Crystal; Space group; Case; Functional; Remark; Result; experiment
sodium orthothiostannate; P-42₁c, no. 114; +2% uniaxial deformation along [110]; HSE06@PBE; -; computed bandgap 3.04 eV; unstrained Na4SnS4 (tetragonal, second modification): band gap 3.25 eV
Mg₅ZnS₆; C2/m, no. 12; -; HSE06@PBE; -; computed smallest direct gap 3.301 eV; -
CdCo₃O₄; Cm, no. 8; -; DFT (PBEsol); not the ground state; mean Co-site bond distance (CN = 4) 1.940 Å; -
Hf₂ZrSiO₈; I-4m2, no. 119; -; RPBE; -; hole effective mass mh* harmonically averaged over directions 2.829 m₀; -
W₃Re; P2/m, no. 10; (001) in-plane biaxial strain of -1%; DFT (PBEsol); -; "length of lattice vector a 2.693 Å; unit-cell edge length b 4.391 Å; lattice constant c 5.237 Å; theoretical density 20.09 g cm⁻³; mean nearest-neighbor separation 2.693 Å; shortest bond length from W to its first coordination sphere 2.693 Å"; -
HgZnS₂; Cm, no. 8; (010) in-plane biaxial strain of +0.75%; DFT (r2SCAN); -; "E(ε) − E(0) 0.763 meV/atom; average in-plane stress (tensile positive) 0.786 GPa"; -
Bi₃InN₄; Pm-3m, no. 221; -; LAK; -; atomic volume 16.5 Å3/atom; -
Zr₂NbN₃; Immm, no. 71; -; DFT (PBEsol); -; density of states N(E) averaged over approximately EF ± 0.2 eV 0.357 states/eV per atom; -